First-principles data

formula	case	theory	remark	result
Ge(111):H (1 H per top Ge)	etch step (*Ge)GeH3 + H2O(g) → *GeH + GeH3(OH)(g) (H2O breaking the last Ge-Ge back bond), 1.25 nm² cell	transition-state theory on HSE06-D3(BJ)//r²SCAN+rVV10	r2SCAN+rVV10 missed its lab check on barriers	log10(r/s⁻¹) for barrier crossing per vacant site from the gas at 1 Torr and 25 °C -24.9; log10(r/s⁻¹) for barrier crossing per vacant site from the gas at 1 Torr and 250 °C -13.5; log10(r/s⁻¹) for barrier crossing per vacant site from the gas at 1 Torr and 600 °C -7.4
α-cristobalite SiO₂(101) surface with 4.9 single silanol groups/nm²	reaction O-AlEt(OH)* + H2O → O-Al(OH)2* + C2H6 (co-reactant's ligand exchange; following O-H* + AlEt3 → O-AlEt2* + C2H6 and then O-AlEt2* + H2O → O-AlEt(OH)* + C2H6; the grafted Al is bonded to one O and one OH of the surface), 1.63 nm² cell	transition-state theory on HSE06-D3(BJ)//r²SCAN+rVV10 with a CCSD(T) cluster correction	r2SCAN+rVV10 missed its lab check on barriers	log10(r/s⁻¹) per free site from the gas at 1 Torr and 200 °C -3.3; log10(r/s⁻¹) per free site from the gas at 1 Torr and 300 °C -2.4; log10(r/s⁻¹) per free site from the gas at 1 Torr and 400 °C -1.8; log10 of the first-order rate constant in s⁻¹ for barrier crossing from the adsorbed state at 100 °C -6.6; log10 of the first-order rate constant in s⁻¹ for barrier crossing from the adsorbed state at 200 °C -2.6; log10 of the first-order rate constant in s⁻¹ for barrier crossing from the adsorbed state at 300 °C 0.1
bare (001) surface of monoclinic WO₃	etch step COF2(g) → COF (on 1 O) + F (on 1 W) (COF2 breaking its C-F bond), 1.08 nm² cell	transition-state theory on ωB97M-V//r²SCAN+rVV10	not checked against measurements	log10(rate/s⁻¹) per free site, from the gas at 1 Torr and 250 °C -5.1; log10 of the first-order rate constant in s⁻¹ for reaction of the adsorbed reactant at 25 °C -9.4; log10 of the first-order rate constant in s⁻¹ for reaction of the adsorbed reactant at 250 °C -0.4
AlN(10-10) with adsorbed NH₂ (one per top Al) and H (one per top N)	reaction N-AlMe(OiPr)* + N2H4 → N-Al(OiPr)(NHNH2)* + CH4 (co-reactant's ligand exchange; following N-H* + AlMe2(OiPr) → N-AlMe(OiPr)* + CH4; the grafted Al is bonded to one N and one NH2 of the surface), 0.93 nm² cell	transition-state theory on HSE06-D3(BJ)//r²SCAN+rVV10	r2SCAN+rVV10 missed its lab check on barriers; a higher saddle may lie on the way; a lower path may exist	log10(rate/s⁻¹) per free site from the gas at 1 Torr, 100 °C -13.0; log10(rate/s⁻¹) per free site from the gas at 1 Torr, 200 °C -9.8; log10(rate/s⁻¹) per free site from the gas at 1 Torr, 300 °C -7.7; log10(rate/s⁻¹) per free site from the gas at 1 Torr, 400 °C -6.2; log₁₀ of the first-order rate constant for reaction from the adsorbed state, in s⁻¹, at 100 °C -9.0; log₁₀ of the first-order rate constant for reaction from the adsorbed state, in s⁻¹, at 200 °C -4.4
clean (010)-oriented β-Ga₂O₃ surface	etch step CH2F2(g) → CH2F (on 1 O) + F (on 2 Ga), with the surface's O-Ga formed (CH2F2 breaking its C-F bond), 1.37 nm² cell	transition-state theory on HSE06-D3(BJ)//r²SCAN+rVV10	not checked against measurements; the surface is metastable, as it has a lower form	log10(r/s⁻¹) for barrier crossing per vacant site from the gas at 1 Torr and 25 °C -11.0; log10(r/s⁻¹) for barrier crossing per vacant site from the gas at 1 Torr and 250 °C -5.8; log10(r/s⁻¹) for barrier crossing per vacant site from the gas at 1 Torr and 600 °C -2.9; base-10 logarithm of the first-order rate constant in s⁻¹ for reaction of the adsorbed reactant at 25 °C -9.7; base-10 logarithm of the first-order rate constant in s⁻¹ for reaction of the adsorbed reactant at 250 °C -0.2; base-10 logarithm of the first-order rate constant in s⁻¹ for reaction of the adsorbed reactant at 600 °C 4.9
Ge(001)-(2×1):H surface, apart from the reacting sites	reaction SiH3Cl(g) → SiH2Cl* + H* (dissociative adsorption; SiH2Cl goes to the Ge atom and H to the Sn atom) at the two atoms of one dimer (bare Ge and bare Sn), 2.56 nm² cell	transition-state theory on HSE06-D3(BJ)//r²SCAN+rVV10 with a ωB97M-V cluster correction	r2SCAN+rVV10 missed its lab check on barriers	log10(rate/s⁻¹) per free site from the gas at 1 Torr, 300 °C -3.3; log10(rate/s⁻¹) per free site from the gas at 1 Torr, 400 °C -2.6; log10(rate/s⁻¹) per free site from the gas at 1 Torr, 500 °C -2.0; log₁₀ of the first-order rate constant for reaction from the adsorbed state, in s⁻¹, at 300 °C 2.1; log₁₀ of the first-order rate constant for reaction from the adsorbed state, in s⁻¹, at 400 °C 3.5; log₁₀ of the first-order rate constant for reaction from the adsorbed state, in s⁻¹, at 500 °C 4.6
H-terminated diamond(100)-(2×1) with one H per dimer atom	etch step (*C)2(*CH)CH + H(g) → (*C)(*CH)CH2 + *C• (H• breaking the C-C back bond), 1.01 nm² cell	transition-state theory on ωB97M-V//r²SCAN+rVV10	r2SCAN+rVV10 missed its lab check on barriers; semilocal DFT tends to lower or remove radicals' barriers	log10(rate/s⁻¹) per free site, from the gas at 1 Torr and 25 °C -27.5; log10(rate/s⁻¹) per free site, from the gas at 1 Torr and 250 °C -13.6; log10(rate/s⁻¹) per free site, from the gas at 1 Torr and 600 °C -6.2
clean AlSb (110)	reaction SiH4(g) → SiH3* + H* (dissociative adsorption; SiH3 goes to the Sb atom and H to the Al atom) at two bonded surface atoms (bare Al and bare Sb), 1.61 nm² cell	transition-state theory on r²SCAN+rVV10	this method missed its lab check on barriers	log10(rate/s⁻¹) per free site from the gas at 1 Torr, 400 °C -2.4; log10(rate/s⁻¹) per free site from the gas at 1 Torr, 550 °C -1.4; log10(rate/s⁻¹) per free site from the gas at 1 Torr, 700 °C -0.7; log₁₀ of the first-order rate constant for reaction from the adsorbed state, in s⁻¹, at 400 °C 4.2; log₁₀ of the first-order rate constant for reaction from the adsorbed state, in s⁻¹, at 550 °C 5.6; log₁₀ of the first-order rate constant for reaction from the adsorbed state, in s⁻¹, at 700 °C 6.6
bare GaAs(111)B-(2×2)	reaction Zn(C2H5)2(g) → ZnC2H5* + C2H5* (dissociative adsorption) at two atoms of one trimer (bare As and bare As), 1.66 nm² cell	transition-state theory on r²SCAN+rVV10	this method missed its lab check on barriers	log10(rate/s⁻¹) per free site from the gas at 1 Torr, 400 °C -1.3; log10(rate/s⁻¹) per free site from the gas at 1 Torr, 550 °C -1.0; log10(rate/s⁻¹) per free site from the gas at 1 Torr, 700 °C -0.7; log₁₀ of the first-order rate constant for reaction from the adsorbed state, in s⁻¹, at 400 °C 7.6; log₁₀ of the first-order rate constant for reaction from the adsorbed state, in s⁻¹, at 550 °C 8.5; log₁₀ of the first-order rate constant for reaction from the adsorbed state, in s⁻¹, at 700 °C 9.1
wurtzite ZnO(10-10) surface, hydroxylated to 3.0 terminal OH nm⁻² and 3.0 bridging OH nm⁻², with 3.0 H₂O nm⁻²	reaction O-H* + SiH2Cl2 → O-SiH2Cl* + HCl (first ligand exchange), 1.34 nm² cell	transition-state theory on RPBE//r²SCAN+rVV10	r2SCAN+rVV10 missed its lab check on barriers; a higher saddle may lie on the way; this method's largest rise lies between other states	log10(rate/s⁻¹) per free site from the gas at 1 Torr, 100 °C -5.4; log10(rate/s⁻¹) per free site from the gas at 1 Torr, 200 °C -4.0; log10(rate/s⁻¹) per free site from the gas at 1 Torr, 300 °C -3.1; log10(rate/s⁻¹) per free site from the gas at 1 Torr, 400 °C -2.4
amorphous-phase HfF₄	ligand transfer F* + CCl4 → Cl* + CFCl3, which hands Cl to a top Hf atom (originally bonded to 6 F), 1.39 nm² cell	transition-state theory on r²SCAN+rVV10	this method missed its lab check on barriers; one site of one small amorphous model; the saddle may be that of another motion	log10(rate/s⁻¹) per free site, from the gas at 1 Torr and 150 °C 0.5; log10(rate/s⁻¹) per free site, from the gas at 1 Torr and 250 °C 0.7; log10(rate/s⁻¹) per free site, from the gas at 1 Torr and 350 °C 0.8; log10 of the first-order rate constant in s⁻¹ for reaction of the adsorbed reactant at 150 °C 6.3; log10 of the first-order rate constant in s⁻¹ for reaction of the adsorbed reactant at 250 °C 7.4; log10 of the first-order rate constant in s⁻¹ for reaction of the adsorbed reactant at 350 °C 8.2
Al₂O₃(1-102) (α phase, clean surface)	etch step CH3F(g) → CH3 (on 1 O) + F (on 1 Al) (CH3F breaking its C-F bond), 1.22 nm² cell	transition-state theory on RPBE//r²SCAN+rVV10	not checked against measurements	log10(r/s⁻¹) for barrier crossing per vacant site from the gas at 1 Torr and 250 °C -13.0; log10(r/s⁻¹) for barrier crossing per vacant site from the gas at 1 Torr and 600 °C -6.9; base-10 logarithm of the first-order rate constant in s⁻¹ for reaction of the adsorbed reactant at 25 °C -15.0